Formula	Symmetry	Case	Theory	Remark	Result
MgSiO3 (amorphous)	-	one He atom, at one cell's bottleneck, in a ring of 2 Mg, 3 Si and 5 O atoms, centred 1.75 Å from the nearest atom of the undisturbed glass, closest contact He to O 2.10 Å	r2SCAN+rVV10	not checked against measurements; a learned potential made the glass	permeation activation energy E_P (maximum along the most favorable pathway through the glass, measured from the free gas) 1.10 eV; diffusion energy barrier ΔE_diff (top of the easiest pathway through the glass, with the lowest-energy site as zero) 1.01 eV; zero-point vibrational energy correction to the permeation barrier height 0.08 eV
AlAs	F-43m	Al-site Si at the 90° As-core Shockley partial, Burgers vector 1/6⟨112⟩, line along ⟨110⟩, glide plane (111), core structure: glide set, with the double-period reconstruction, one defect per 16.1 Å of line	DFT-r2SCAN	-	d_min(Si–X) in bulk, X = any neighboring atom, charge state +1 2.39 Å; Löwdin atomic charge on Si in the bulk (q = +1) 0.41 e
TaCl5(ads) → TaCl4(ads) + Cl(ads) on Al3Ta(110) (Al termination, I precoverage 4.3 nm⁻²)	-	1.4 nm² cell	harmonic transition-state theory on RPBE//rev-vdW-DF2	any barrier to entering the layer is left out	log10(reaction probability per collision from the gas) at 300 °C, site blocking by the layer ignored -22.5
VSi2	P6222	Br in an interstitial position (Br_i), Br takes a site of Si and pushes that atom out, under 1 bar of Br2, if no compound forms	PBEsol on rescaled r2SCAN geometries	not checked against measurements; the lowest interstitial has a host atom off its site, which may take a high barrier to reach; in the undisturbed crystal it would dissolve less, bind to vacancies much more strongly and perhaps move faster	common logarithm of the equilibrium Br-to-host atom ratio in solid solution at 100 °C -106.7; common logarithm of the equilibrium Br-to-host atom ratio in solid solution at 400 °C -61.2; common logarithm of the equilibrium Br-to-host atom ratio in solid solution at 800 °C -40.1
ZnInGaO4	R3m	Na substitutional on Zn (NaZn), ordered model, charge -1, no free-carrier scattering, 1e20 defects/cm³	r2SCAN + T-matrix and Boltzmann transport	this method missed its lab check on dopants that give free carriers; the defect's scattering is probably a little low; the change in the bonds probably reaches beyond the atoms calculated; the real, disordered material conducts heat much less well	mean phonon relaxation rate due to defect scattering at 0.5 THz 0.016 ns⁻¹; mean phonon relaxation rate due to defect scattering at 1 THz 0.24 ns⁻¹; mean phonon relaxation rate due to defect scattering at 1.5 THz 1.5 ns⁻¹
BP (space group F-43m) doped with Be to 1.3×10²¹ cm⁻³ (3.12% substitution of B)	-	periodic array of neutral dopants, at the undoped r2SCAN lattice, no spin-orbit coupling	HSE06 on r2SCAN geometries	not checked against measurements	E_VBM − E_F (pristine host, rigid bands, equal hole concentration) 0.357 eV; density of states at E_F with the host bands unperturbed and E_F shifted to give the same hole concentration 5.8e+21 per eV per cm³
amorphous In-Ga-O with In:Ga = 2:1	-	In atom (bonded to 6 O at 2.11 to 2.29 Å), defect-free, quenched sample 3	LAK on r2SCAN geometries	such values missed their lab check, which had only other elements; a learned potential made the glass	¹¹⁵In quadrupolar coupling constant C_Q 130 MHz
α-quartz SiO2	P3221	As on Si's site next to C on O's site, net spin 1 μB at charge 0 and 0 μB at charge -1	DFT-r2SCAN	it has rearranged away from the named sites; such values missed their lab check	emission FWHM at 0 K for electron capture in charge state 0 0.63 eV; emission FWHM at 0 K for hole capture in charge state -1 0.63 eV
Si(111) with singly terminated top-layer atoms (5.2 per nm² carrying Br instead of H, any others keeping H)	-	recoil ejection of SiBr from the surface, kick along the outward normal to the group SiBr as a whole, which has 3 Si-Si bonds to the surface and whose Si lies 2.23 Å below the highest atom, 1.15 nm² cell at 0 K, one trajectory after a recoil of 16.42 eV, the departing fragment being the kicked atoms with any ligands that hung on them, less any that have broken away	r2SCAN molecular dynamics	-	restoring (binding) force on the ejecting fragment at 82.49 fs 1.61 eV/Å; restoring (binding) force on the ejecting fragment at 95.69 fs 1.02 eV/Å
HfSiO4	I41/amd	F on O's site next to Ti on Hf's site, charge -1, spin 1, about Cs symmetry, nucleus: O with 1 Si at 1.61 Å, 1 Hf at 2.13 Å and 1 Ti at 2.26 Å, 2.26 Å from the atom with the most spin	DD-PBE0 on HSE06 geometries	-	¹⁷O A_iso 3.69 MHz; anisotropic part b of the ¹⁷O hyperfine interaction (A∥ = a_iso + 2b) 0.17 MHz; ¹⁷O C_Q -3.04 MHz; Voronoi spin population of the atom 0.028 electrons
a single Re adatom on bare θ-TaN(0001), ending in Ta	-	-	r2SCAN+rVV10	this method missed its lab check on metal adatoms; the program warned about an electronic state; the slab's magnetism may be an artefact	adatom adsorption energy E_ads (gas-phase atom as zero, negative if bound) -6.946 eV
clean β-Si3N4(0001) surface	-	F atom (bonded to Si; the lower in binding energy of 2 such) of intact adsorbed SiF4, coverage 0.67 per nm²	HSE06 ΔSCF on r2SCAN+rVV10 geometries	not checked against measurements; the surface is metastable, as it has a lower form; partly dissociated, with a bond stretched by over 18%; at best metastable, as a reacted form is lower	F 1s XPS chemical shift referenced to the F atom bonded to Si in the free SiF4 molecule -1.60 eV
the reaction AlH(CH3)I* → AlHI* + CH3* on Al/Cu-terminated θ-CuAl2(101)	-	-	harmonic transition-state theory on RPBE//rev-vdW-DF2	-	log10 of the rate constant of the forward reaction in s⁻¹ at 200 °C 5.3; log10 of the rate constant of the forward reaction in s⁻¹ at 300 °C 6.5; log10 of the rate constant of the forward reaction in s⁻¹ at 400 °C 7.3; lg(k_rev/s⁻¹) at 300 °C, site-normalised, unit coverages 7.5; log10 of the probability of reaction per surface impingement from the gas at 300 °C -3.7
exchange reaction TaF5(g) + BBr3(g) → TaBrF4(g) + BBr2F(g)	-	-	PBE0-D3(BJ)//ωB97X-D3(BJ)	not checked against measurements; part of the path wasn't followed, so the barrier may be higher	ΔH‡(298 K) from separated reactants on the singlet surface -4.2 kJ/mol
ordered In0.25Al0.75P	P-43m	Mo in an interstitial position (Mo_i), an ordered alloy	r2SCAN with HSE06 band edges	a lower state may be missing	ZPL (h⁺ capture at q = 0) 1.26 eV; structural relaxation energy after a defect of charge 0 captures a hole 0.18 eV; ⟨ħω⟩ (h⁺ capture, initial q = 0) 38 meV; Huang–Rhys factor (lower bound) for hole capture in the 0 charge state 4.7; ΔE_b (classical, nonradiative hole capture, q = 0) 1.64 eV; emission FWHM at room temperature for hole capture in charge state 0 0.25 eV
m-WO3(001), initially bare, θ(HBr) = 2.8 nm⁻²	-	removal of one surface atom as WO2Br2(g), 1.08 nm² cell	r2SCAN+rVV10	not checked against measurements; an upper bound	energy cost of removal at the easiest site found, with any ligands abstracted from the surface 4.25 eV
W	Im-3m	W-vacancy-assisted migration of W-site Nb, path: the lowest for long-range travel	DFT-PBEsol	-	E_m 1.70 eV
hydroxylated anatase TiO2(001), with 4.7 terminal OH per nm²	-	recoil ejection of OH from the surface, kick along the outward normal to the group OH as a whole, which has 1 O-Ti bond to the surface and whose O lies 0.75 Å below the highest atom, 1.28 nm² cell at 0 K	DFT-r2SCAN	-	r(O–Ti) of the bond to the substrate prior to the kick 1.86 Å; r(O–H) within the group, before the kick 0.97 Å; net charge of the group from Bader analysis before the impulse -0.54 e; Bader partial charge on the recoil oxygen atom before it is kicked -1.18 e; average Bader charge on the bonded Ti neighbours prior to recoil 2.24 e
the aqueous cleavage of the Si-C bond of Si(OH)3-CH3 (a cluster model of a low-k organosilicate) by water	-	6 further explicit waters, in pure water, dissociative path	B3LYP-D4/C-PCM	this method missed its lab check	increase in Gibbs energy at 25 °C across the pair of points setting the barrier in ωB97M-V 180.8 kJ/mol
cleavage of the Ge-Ge linkage in the Ge cluster model GeH(GeH3)2-GeH3 by aqueous HF together with H3O⁺	-	3 further explicit waters, etchant at 1 mol/L, its parts already together, dissociative path	PBE0-D3(BJ)/SMD//B3LYP-D4	this method missed its lab check; a structure keeps a stray imaginary mode	relative Gibbs energy of the pre-reactive complex (25 °C, separated reactants as zero) 25.6 kJ/mol
ZnO (P63mc) at a doping level of 1.2×10²¹ cm⁻³ (2.78% substitution of Zn by Ce)	-	periodic array of neutral dopants, at the undoped r2SCAN lattice, lowest competing form, site symmetry 3m	DFT-r2SCAN	not checked against measurements	energy relative to the preferred form with site symmetry m 0.04 eV; mean nearest-neighbour distance of cerium 2.216 Å; smallest first-neighbour distance around cerium 2.206 Å; max. Ce NN distance 2.246 Å; Ce off-centering distance 0.01 Å; total moment μ_tot per dopant 0.94 μ_B
w-AlN	-	Zn substitutional on Al adjacent to a Ca substitutional on Al (ZnAl–CaAl), in its lowest form at each charge	DFT-HSE06	the spin is unsure; not checked against measurements	defect relaxation volume in charge state +1 at E_F = E_VBM 15.9 Å^3; relaxation volume ΔV_rel of the +1 charge state, Fermi energy at the conduction band edge 22.9 Å^3; dE_f/dε_∥ ((001) biaxial strain, tension positive, charge state +1, E_F = E_VBM) -286 meV/%; dE_f/dε for uniaxial stress ∥ [100] (ε > 0 in tension, q = +1, E_F = E_VBM, min. over orientations) -102 meV/%; maximum strain derivative of the defect formation energy over orientations, uniaxial tension along [100], charge state +1, Fermi level at the VBM -100 meV/%
an O vacancy with added N near the interface of nitrided SiO2 on the polar faces of 4H-SiC	-	0.9 Å into the amorphous SiO2 from interface 1, the Si face, (0001), of 4H-SiC against nitrided SiO2	DFT-HSE06	one site in one model; shallow levels aren't counted; its rebonding leaves an atom further out short of a bond	trap charge state in equilibrium with E_F at E_v of 4H-SiC 1 e; equilibrium defect charge with E_F aligned to the bottom of the conduction band of 4H-SiC -1 e
a single Co adatom on Mo(110) with Pd in a quarter of its top layer	-	-	transition-state theory on r2SCAN+rVV10	not checked against measurements; functionals disagree on its spin; the added element's arrangement is assumed	site-to-site jump frequency per path along the easiest direction at 25 °C 270 s⁻¹; site-to-site jump frequency per path along the easiest direction at 100 °C 28000 s⁻¹; site-to-site jump frequency per path along the easiest direction at 250 °C 5.6e+06 s⁻¹; site-to-site jump frequency per path along the easiest direction at 400 °C 1.1e+08 s⁻¹
pristine (111) facet of Al	-	ordered monolayer of the thiol C7H8S (R-SH → RS* + ½ H2, R = benzyl), 4.84 molecules per nm², 2 per cell	rev-vdW-DF2	this kind of calculation missed its lab check; such changes were mostly too negative; a thicker slab binds a little more weakly	coating-induced work function change -0.76 eV
Mo5Si3 thermal ALD with alternating MoOCl4 and Si2H6 pulses, MoOCl4 first, on Si-terminated Mo5Si3(110)	-	doses: 10 Pa for 2 s then 100 Pa for 10 s, with 5 s purges	a mean-field microkinetic model on r2SCAN+rVV10//rev-vdW-DF2 (worse than guessing on published processes)	this model missed its lab check; saturation is unsure, as dense layers rebuild the surface; no growth of Mo5Si3, with solid SiO2 favoured; that may be false, as this functional puts deposition too far uphill	net Mo deposition per ALD cycle at 400 °C 0.00 atoms/nm²; net Si deposition per ALD cycle at 400 °C 0.00 atoms/nm²
4H-SiC	P63mc	B on Si's site next to F on C's site, 4H polytype, charge +1, spin 1/2, on the hexagonal site of Si and the quasi-cubic site of C, about C1 symmetry, nucleus: Si with 1 F at 1.83 Å and 3 C at 1.83 to 1.85 Å, 3.47 Å from the atom with the most spin	DFT-HSE06	this charge is never the stable one; the isotropic part lacks core polarization	²⁹Si A-tensor principal component of least magnitude -1.43 MHz; ²⁹Si A-tensor principal component of second-largest magnitude -2.01 MHz; ²⁹Si HF tensor principal value A_ii (largest in magnitude) -17.5 MHz
a single Zr adatom at a close-packed step of V(110)	-	-	RPBE	the same calculation in r2SCAN+rVV10 missed its lab check on barriers; the saddle is unconfirmed	step-edge diffusion barrier (hopping along the step's foot) 0.232 eV
a-HfO2 (6.7 F/nm²)	-	F atom (bonded to Cl; F-Cl 1.70 Å) of intact adsorbed ClF3, coverage 0.84 per nm²	PBEsol ΔSCF on r2SCAN+rVV10 geometries	not checked against measurements; one small patch, and a learned potential made the glass; the surface is metastable, as it has a lower form; partly dissociated, with a bond stretched by over 18%; at best metastable, as a reacted form is lower; less sure, as electrons probably drifted into a level that the hole pulls down	F 1s XPS peak shift on the binding-energy scale (zero at F bonded to Cl in gas-phase ClF3, with its heavy neighbor 1.61 Å away) -4.18 eV
diamond (C)	-	native C interstitial adjacent to substitutional Sn (C_i–Sn_C), charge +1, Cs symmetry	HSE06 at r2SCAN's lattice	the defect has a further local mode, which wasn't calculated	mean C–C distance (defect C to 2 neighbours) 1.324 Å
near-surface F diffusion into the Al-terminated Al3Ti(110) slab	-	the most weakly bound atom of an adsorbed layer of 5.7 F atoms/nm² (4 per cell), with the others left on the surface, from its most stable site on the surface to that up to 2.15 Å deep	rev-vdW-DF2	not checked against measurements; a lower route may have been missed	overall activation energy (no ZPE) 2.87 eV; zero-point energy (ZPE) contribution to the activation barrier -0.01 eV; preexponential factor A at 300 °C 5.9e+12 s⁻¹
the reaction SiH4* → SiH3* + H* on Si-terminated NiSi2(111) precovered with 5.2 CH2CHCH2 per nm²	-	1.15 nm² cell	rev-vdW-DF2	not checked against measurements; the surface itself rearranges; the layer has a lower arrangement that the search missed; the search may have missed a lower arrangement of the layer	reaction energy for separately adsorbed reactants and products -0.52 eV